Computed values

r2SCAN+rVV10 predicts that CsKThBr6 [P-31c, #163] has a dNN(Th–Br) of 2.85 Å, a dNN(K–Br) of 3.26 Å and a dNN(Cs–Br) of 3.56 Å.
r2SCAN+rVV10 gives Ba6RhAu [C2/m, #12] a single-crystal elastic constant C11 of 29.0 GPa, a single-crystal elastic constant C12 of 5.7 GPa, a single-crystal elastic constant C13 of 10.4 GPa, a single-crystal elastic constant C22 of 17.2 GPa, a single-crystal elastic constant C23 of 5.4 GPa and a single-crystal elastic constant C33 of 26.4 GPa.
HSE06 gives C6H6N6O3 [P2_1/m, #11] a calculated Eg of 3.27 eV.
r2SCAN gives D022 TaPd3 [I4/mmm] a bandwidth of hyperbolic dispersion of 0.00 eV and a mean imaginary part of the interband dielectric function from 800 to 2500 nm of 12.
r2SCAN predicts that Hf2FePdBi2 [I-42d, #122] has an electron occupation of the 6s subshell per bismuth atom of 1.6, a mean energy of the filled bismuth 6s states measured from the valence band edge of -11.75 eV, an electron occupation of the 6p subshell per bismuth atom of 3.6 and a mean energy of the filled bismuth 6p states measured from the valence band edge of -3.58 eV.
r2SCAN predicts that Ti3NiRh2Ga3 [P-62m, #189] has a bulk modulus B of 174 GPa.
r2SCAN predicts that TlInCr2O8·2H2O [C2/m, #12] has a calculated Eg (direct) of 2.54 eV and a calculated E_gap with SO coupling of 2.45 eV.
r2SCAN gives Ba(ClO3)2 [Fdd2, #43] a ratio of bulk to shear moduli (K/G) of 2.41, a compressional wave velocity of 3.88 km s⁻¹, a transverse sound velocity of 2.01 km s⁻¹, an average elastic wave velocity vm of 2.24 km s⁻¹, a ΘD of 260 K and a minimum phonon thermal conductivity of 0.66 W/(m K).
r2SCAN gives GdOs2Si2 [I4/mmm, #139] an imaginary part of the interband dielectric function at 0.5 eV of 33, an imaginary part of the interband dielectric function at 0.75 eV of 31, an imaginary part of the interband dielectric function at 1 eV of 21, an imaginary part of the interband dielectric function at 1.25 eV of 16, an imaginary part of the interband dielectric function at 1.5 eV of 12 and an imaginary part of the interband dielectric function at 2 eV of 9.3.
r2SCAN gives Fe4Rh [I4/m, #87] a reflectance (λ = 450 nm) of 53 %, a reflectance (λ = 550 nm) of 55 %, a reflectance (λ = 633 nm) of 58 % and a reflectance (λ = 650 nm) of 58 %.
r2SCAN+U gives SrFe2(P2O7)2 [P-1, #2] a bulk modulus B of 76 GPa.
r2SCAN+rVV10 shifted to the HSE06 gap gives C8H9BF5NS [P-1, #2] a n(589 nm) at 53° from the b axis of 1.55, an index of refraction at 33° to the a-axis for a wavelength of 589 nm of 1.75 and a RI at 589 nm (15° from the c axis) of 1.83.